SnIrO<sub>4</sub> in Cmmm was studied in HSE06, where its sizes of the largest moments within atomic spheres (Ir) equals 0.50 μB.
Within r2SCAN, Na<sub>3</sub>Ag<sub>2</sub>Sn<sub>4</sub> in C2/m is found to have a mean Bader charge (Na) of 0.83 e, a mean Bader charge (Ag) of -0.50 e and a mean Bader charge (Sn) of -0.37 e.
Within r2SCAN, BaSr<sub>2</sub>CaCu in P4/mmm is found to have a states at the Fermi level of 0.90 per eV per atom.
Within r²SCAN+rVV10, C<sub>11</sub>H<sub>9</sub>N<sub>3</sub>O<sub>4</sub> in P2<sub>1</sub>/m is found to have an electrons per atom (filled shells, C 2p) of 2.5, a band centre from the valence band top (filled shells, C 2p) of -5.17 eV, an electrons per atom (filled shells, H 1s) of 0.6, a band centre from the valence band top (filled shells, H 1s) of -6.32 eV, an electrons per atom (filled shells, O 2p) of 4.7 and a band centre from the valence band top (filled shells, O 2p) of -3.11 eV.
Cu<sub>4</sub>Al<sub>3</sub> in R-3 was studied in r2SCAN, where its states at the Fermi level equals 0.15 per eV per atom.
C14 CaAl<sub>2</sub> in P6<sub>3</sub>/mmc was studied in r2SCAN, where its resistivity times mean free path along worst axis equals 17.7 ×10⁻¹⁶ Ω m².
Within r2SCAN, Co<sub>2</sub>Ni<sub>3</sub>Ir in Cmmm is found to have a log moment slope with log volume of 0.70 and a hydrostatic bulk modulus of 231 GPa.
Mn<sub>2</sub>Se<sub>2</sub>S in R-3m was studied in r²SCAN+rVV10, where its shear modulus equals 21.2 GPa, its Young's modulus equals 54.4 GPa, its Poisson ratio equals 0.29, its density equals 5.05 g/cm³, its hydrostatic bulk modulus equals 36.9 GPa and its universal anisotropy index equals 2.1.
Within r2SCAN, Y<sub>3</sub>Ru<sub>2</sub>Si<sub>4</sub> in C2/m is found to have an energy of formation of -0.9 eV per atom.
Within r²SCAN+U shifted to the HSE06 gap, Ni<sub>5</sub>(SeO<sub>3</sub>)<sub>4</sub>Cl<sub>2</sub> in P-1 is found to have a refractive index at long wavelengths of 1.90, an electronic permittivity of 3.59, a refractive index at 589 nm of 1.94, a birefringence at long wavelengths of 0.059, a birefringence at 589 nm of 0.064 and a Abbe number of 31.
Within r2SCAN, ZrIrZnAl in F-43m is found to have a mean electron mass of 0.82 electron masses.
Within r2SCAN, La8Ir3 in R-3 is found to have a mean Bader charge (La) of 0.90 e and a mean Bader charge (Ir) of -2.41 e.
SrCa<sub>2</sub>SnTe<sub>4</sub> in P2/m was studied in r²SCAN+rVV10, where its volume equals 33 Å³ per atom.
Within r2SCAN, Sc<sub>2</sub>Mg<sub>2</sub>Hf<sub>3</sub> in Cmmm is found to have a resistivity times mean free path along worst axis of 40.3 ×10⁻¹⁶ Ω m².
Pb2Cu(BO3)2 in P21/c was studied in HSE06, where its sizes of the largest moments within atomic spheres (Cu) equals 0.74 μB.
LaGa2Al3 in C2/m was studied in r2SCAN, where its volume equals 20 Å³ per atom.